Calculated properties

When the (001) surface of Zr2AuC (Cmcm) (4.7 Å film) is calculated with r2SCAN+SOC, the N(E) within ~0.2 eV of E_F is 0.635 states/eV per atom.
We ran DFT (r2SCAN) on the (100) face of tetragonal CsAgCl2 (P4/nmm, No. 129) (9.9 Å film) and found that its electron affinity (EA) is 2.6 eV.
When a neutral aluminum vacancy (VAl) in Heusler ScAu2Al (32-atom cell) is calculated with DFT (r2SCAN), the N(E) within ~0.4 eV of E_F is 0.424 states/eV per atom.
When Bi substituting for Cd in Mg2CdZnS4 (I-42m) (1 in 4) is calculated with r2SCAN+D3(BJ)-ATM, the ΔE_sub is 3.1 eV.